compound, case, functional, closest-contact distance between adsorbate C and surface Cl atoms not bonded to each other [Å]
"hexafluorobutadiene adsorbed on Si(111), with one Cl on each top Si atom", "molecular adsorption, coverage 0.87 nm⁻²", r²SCAN+rVV10, 3.34